Simulation summary

- amorphous HfO2 with 6.7 OH per nm², HfCl4 adsorbed on a full inhibitor layer of CF3COOH (bound by CF3COOH + OH* → C2O2F3* + H2O; 4.2 per nm²), 1.19 nm² cell: r2SCAN+rVV10 (remark: one patch of a glass that a learned potential made) shortest distance from the molecule's Cl to the surface's H 2.43 Å, height of the precursor's Hf above the undisturbed layer's top heavy atom 0.9 Å, net Bader charge of the adsorbed molecule 0.06 e